Computed values

layer of Ir adatoms on the Ir(100) surface, 1.19 nm² cell | rev-vdW-DF2 (remark: lies above a mixture of thinner and denser layers in rev-vdW-DF2) | WF at 10.1 per nm²: 5.57 eV | average net Bader charge on each adsorbate at 10.1 nm^-2: -0.07 e
tungsten disilicide (WSi₂) in #139, Fe substitutional on Si (Fe_Si), rich limits set by the pure elements or spontaneous vacancies, ignoring other compounds | RPBE on r2SCAN geometries (remark: not checked against measurements; may not be converged with the cell's size) | heat of solution of bulk iron at the W-rich limit: 1.10 eV | heat of solution of bulk iron at the Si-rich limit: 1.55 eV
amorphous In-Ga oxide (In:Ga = 1:5), Ga atom (bonded to 5 O at 1.88 to 2.00 Å) (the higher in coupling of 2 such), defect-free, quenched sample 5 | HSE06 on r2SCAN geometries (remark: such values missed their lab check; a learned potential made the glass) | ⁷¹Ga quadrupole coupling C_Q (eQV_zz/h): 25.1 MHz
O vacancy with added F near the interface of SiO₂ on the polar faces of 4H-SiC, 5.0 Å into the amorphous SiO2 from interface 1, the Si face, (0001), of 4H-SiC against SiO2 | HSE06 (remark: one site in one model; not checked against measurements) | energy required to remove the F atom to a free neutral atom at fixed defect charge +1: 7.47 eV | energy required to remove the F atom to a free neutral atom at fixed defect charge 0: 4.48 eV | energy gained on binding a free F atom with the Fermi level at the top of the 4H-SiC valence band: 6.84 eV | energy cost of removing the bound F as a free atom with E_F at mid-gap of 4H-SiC: 5.28 eV | BE w.r.t. free F atom (positive = bound, E_F at 4H-SiC CB edge): 4.51 eV
the aqueous oxidation of the Si-H bond of Si(SiH3)3-H (a cluster model of silicon) by HO2⁻, no further explicit waters, etchant at 1 mol/L, multistep oxidation | DLPNO-CCSD(T)/CBS//B3LYP-D4 plus ωB97M-V/SMD solvation (remark: this method missed its lab check; B3LYP-D4 and ωB97M-V disagree, so the saddle may be misplaced; with so few waters the barrier may be far off) | activation free energy at 25 °C (largest rise from the reactants or any earlier minimum): 49.6 kJ mol⁻¹ | log₁₀(k_TST/s⁻¹) per bond (25 °C, [etchant] = 1 M): 4.1
PH₂* dissociating to PH* + H* on Al/Cu-terminated θ-CuAl₂(101) | harmonic transition-state theory on optB88-vdW//rev-vdW-DF2 (remark: the same calculation in rev-vdW-DF2 missed its lab check on barriers) | log10(k_1/s⁻¹), forward step, T = 200 °C: 5.9 | log10(k_1/s⁻¹), forward step, T = 300 °C: 7.2 | log10(k_1/s⁻¹), forward step, T = 400 °C: 8.1 | log10 of the reverse rate constant in s⁻¹ at 300 °C, per site at unit coverages: 5.2
Ga₂O₃ with an amorphous structure, O atom (bonded to 3 Ga at 1.86 to 1.89 Å), defect-free, quenched sample 8 | HSE06 on r2SCAN geometries (remark: such values missed their lab check; a learned potential made the glass) | ¹⁷O quadrupole coupling constant (C_Q): 5.89 MHz
the gas-phase oxidative addition IrH(CO)3 + CH3OH → IrH2(CH3O)(CO)3 | PBE0-D3(BJ)//ωB97X-D3(BJ) (remark: the same calculation in ωB97M-V missed its lab check on activation energies) | ΔH‡(298 K) relative to separated reactants on the singlet surface: 124.9 kJ mol⁻¹
As at the Σ5 (210)[001] symmetric tilt grain boundary in bcc Mo, one solute atom per 0.89 nm² | r2SCAN (remark: not checked against measurements) | free-surface segregation energy, ΔE_seg^FS, relative to substitutional solute in bulk Mo, with the solute where cleavage leaves it (negative = segregation favored): -3.28 eV
near-surface diffusion of C deeper into Ni/Si-terminated NiSi(010), axes b < a < c, 1.7 C atoms/nm², from its most stable site on the surface to that up to 2.15 Å deep | r2SCAN+rVV10 on rescaled rev-vdW-DF2 geometries (remark: not checked against measurements; the saddle leads to a state with a displaced host atom) | overall barrier height excluding zero-point energy: 1.47 eV
an N vacancy near the interface of Si3N4 on the polar faces of Al0.25Ga0.75N, 1.4 Å into the Al0.25Ga0.75N from interface 1, the metal face, (0001), of Al0.25Ga0.75N against Si3N4, at a site bonded to 4 Ga | HISS (remark: one site in one model; the same calculation in HSE06 missed its lab check) | U_eff (q = +2): -0.18 eV | U_eff (q = +1): 2.82 eV | U_eff (q = 0): 0.21 eV
niobium nitride (NbN) in #187, Li hopping between interstitial positions | r2SCAN (remark: not checked against measurements) | migration energy for three-dimensional diffusion: 5.01 eV | highest saddle-point energy along the Li diffusion path relative to bulk Li: 7.59 eV
InGaZnO₄ in a low-density amorphous state at 5.24 g/cm³, O atom (neighbours Ga at 1.81 Å (which has 4 O), Ga at 1.86 Å (4 O), Zn at 2.00 Å (4 O)), defect-free, quenched sample 8, 1 eV broadening, energy scale calibrated to ZnO's measured peak | r2SCAN with a full core hole (remark: such values missed their lab check; a learned potential made the glass) | oxygen K-edge photoabsorption onset (defined by σ reaching 0.25 Mb): 532.72 eV | O K-edge absorption centroid position in the 528–548 eV window: 538.67 eV | position of the 1st of 2 absorption peaks at the O K edge: 535.1 eV | O K-edge absorption peak energy (2nd of 2 peaks): 539.0 eV
amorphous-phase GeO₂, reaction Ge-O + NH3 → Ge-NH2 + H-O of one molecule with one Ge-O bond, at one 1.77 Å bond picked as typical, with the attacked Ge bonded to 4 O, and the leaving O to 2 Ge at an angle of 113° to the bond | rev-vdW-DF2 on r2SCAN+rVV10 geometries (remark: barely checked against measurements; a learned potential made the glass; other bonds change too; probably about 0.2 eV too low, to judge by coupled cluster on molecules; includes the molecule's move from another atom, where it may react more easily; the attacked bond doesn't fully break) | activation energy E_a from the lowest-energy pre-reaction state at the bond: 2.11 eV
bixbyite indium oxide, N–Zn defect pair (N_O–Zn_In), charge +4, C1 symmetry, further mode above the host's phonon bands: the 2nd highest of 3 calculated, largest on an O with 4 In as neighbours | r2SCAN (remark: the defect has a further local mode, which wasn't calculated) | harmonic wavenumber: 647 cm⁻¹
interfacial Fe at coincident Mo(001)/TiN(001), most stable site, one solute atom per 0.79 nm², matched at 8:9 surface cells, rotated by 45°, TiN strained by -0.7% and -0.7% | r2SCAN (remark: an idealized interface, with no sites tried inside the TiN) | shortest Fe-Ti distance from the solute: 2.37 Å | shortest Fe-Mo distance from the solute: 2.58 Å | Bader charge of the iron solute: -0.57 e | Hirshfeld magnetic moment of the Fe solute: 2.04 μB | volume of the Voronoi polyhedron around the Fe solute: 14.3 Å³